Simulation summary

1. mercury beryllium sulfide (HgBeS2) in I-42d: r2SCAN+rVV10 volume 19 Å³/atom
2. actinium aluminum fluoride (AcAlF6) in R-3: r²SCAN calculated band gap 8.7 eV
3. TlBaCaY(C2O4)4·8H2O in I-4: derived from HSE06, and from the study of self-trapping (r2SCAN+rVV10, with the carrier's self-interaction removed), with any spin-orbit correction calculated band gap, with any spin-orbit shift, less the depth of the self-trapped hole's level 1.82 eV
4. Zr2VAl3 in Cmcm, (023) surface: r²SCAN surface energy 2.0 J/m2
5. hafnium diantimonide(211) slab in I4/mcm: r2SCAN+rVV10 work function 4.9 eV
6. platinum titanium oxide (PtTi15O32) in P-4m2, neutral O vacancy: r²SCAN change of the net moment by a vacancy 0.00 μB
7. copper indium molybdenum oxide (CuInMo2O8) in C2/c: r²SCAN formation energy -1.9 eV/atom
8. ordered BeSiAs0.5P1.5 in C2: G₀W₀@r2SCAN (with r2SCAN's spin-orbit coupling added) calculated least direct gap by G0W0 with spin-orbit coupling 2.01 eV, calculated excess of the least direct gap over the band gap by G0W0 with spin-orbit coupling 0.11 eV
9. yttrium palladium telluride (YPdTe2) in P-3m1: r2SCAN+rVV10 formation energy -1.0 eV/atom
10. copper metavanadate in Pbcn: r²SCAN bulk modulus 60 GPa
11. lithium beryllium gallium sulfide (LiBe2GaS4) in I-4: HSE06 volume 17 Å³/atom
12. lanthanum aluminum nitride (LaAlN2) in P3121, (01-12) facet: r²SCAN ionization energy 4.0 eV
13. strontium osmium oxide (Sr2OsO6) in P42/mnm: r²SCAN density 5.42 g/cm³, energy above competing phases 79 meV/atom, cohesive energy 5.21 eV/atom
14. titanium sulfide (Ti13S24) in P-1: r²SCAN formation energy -1.5 eV/atom
15. NbO(AsO4) in Pnma: r²SCAN formation energy -2.1 eV/atom
16. yttrium vanadium oxide (Y7V8O24) in P1: HSE06 calculated band gap 1.4 eV
17. Ca4SiTe2(110) slab in Cc: r²SCAN (remark: may be polar) surface energy 0.6 J/m2
18. copper tin sulfide (Cu5Sn2S7) in C2: r²SCAN shear modulus 29 GPa, Young's modulus 78 GPa
19. cesium lanthanum iridium oxide (Cs8LaIr7O24) in R-3m: r²SCAN net magnetic moment 0.0 μB/atom
20. strontium copper platinum oxide (Sr7Cu24PtO32) in Cmm2: r2SCAN+U largest atomic moment 0.64 μB, magnetisation 0.00 T
21. B3ON2F in P212121: r2SCAN+rVV10 density 2.21 g/cm³, energy above competing phases 28 meV/atom, cohesive energy 6.58 eV/atom
22. Ba2Si2Te(110) slab in Fd-3m: r²SCAN (remark: perhaps lowered by a distortion) surface energy 0.4 J/m2
23. La5Re2Si2Sb2O3Br in P4/nmm: r2SCAN+rVV10 volume 22 Å³/atom
24. LiNbSeS in P63mc: HSE06 calculated least direct gap 1.84 eV, calculated band gap with spin-orbit coupling 1.13 eV